Formula, Symmetry, Case, Method, Remark, Result
ZrRhGa, "P-6m2, No. 187", -, HISS, -, mean density of states in a window of roughly ±0.2 eV centred on EF 0.371 states/eV per atom; Fermi velocity averaged over the Fermi surface 5.979 10⁵ m/s; ΔE (vs. P-62m phase) 121.0 meV atom⁻¹
WSnS2Se2, "P-3m1, No. 164", -, vdW-DF, -, calculated electronic band gap 0.00 eV
FeCo10Ni, "Pmm2, No. 25", pressure: 10 GPa, HSE06, -, magnetization M 1.86 μB per atom
Ca2PbBr6, "P-31m, No. 162", -, vdW-DF3-opt2, without LO-TO splitting, ω_max(Γ) 206 cm^-1